First-principles data

HgWS2 in P-3m1, temperature: 300, doping: 20
functional: r²SCAN
Nv*K* for electrons (n = 10²⁰ cm⁻³, T = 300 K): 14.6
ratio of the maximum n-type power factor along the best axis to the worst-axis power factor at the same carrier concentration and 300 K: 4.9
p-type Fermi surface complexity factor Nv*K* at 10²⁰ cm⁻³ and 300 K: 7.2
ratio of the maximum p-type power factor along the best axis to the worst-axis power factor at the same carrier concentration and 300 K: 1000
two-signed Seebeck coefficient S (T = 300 K): 102 μV/K